DFT results

PBEsol predicts that Mn2CoAl [F-43m] (-0.5% uniaxial strain along [001]) (remark: doubtful) has a net moment of 0.50 μB per atom. Experiment gives unstrained Mn2CoAl (inverse Heusler, F-43m) a saturation moment per atom of 0.5 μB. r²SCAN+rVV10 predicts that trigonal GeS<sub>5</sub>SeSn<sub>2</sub> [P3m1, #156] has a calculated band gap of 0.29 eV. PBEsol gives cubic AuBa<sub>2</sub>Sb [Fm-3m, #225] a volume of 33.3 Å³ per atom. PET-OMat-S (machine-learned potential) gives hexagonal Ba<sub>2</sub>Bi<sub>2</sub>Mg<sub>2</sub>O [P6<sub>3</sub>/mmc, #194] a volume of 30.7 Å³ per atom. LDA predicts that tetragonal Al<sub>5</sub>Co<sub>4</sub>Ta [P4/mmm, #123] (remark: doubtful: it includes the strain energy of another functional's geometry) has an energy of formation of -0.56 eV per atom. PBEsol predicts that orthorhombic Ag<sub>2</sub>MoRu<sub>4</sub>W [Amm2, #38] (remark: without LO-TO splitting) has a top optical phonon of 240 cm⁻¹. PBEsol predicts that hexagonal Hf<sub>2</sub>NZn [P6<sub>3</sub>/mmc, #194] has a density of states within about 0.2 eV of the Fermi level of 0.401 states/eV per atom. r2SCAN predicts that Al3Ga2P3Se3 [Pmm2] has a hole mass (harmonic mean over directions) of 0.809 m_e, a highest zone-centre vibration of the computed cell of 452.4 cm⁻¹ and an energy of mixing from Ga5P3Se3 and Al5P3Se3 in the Pmm2 structure of -8.620 meV/atom.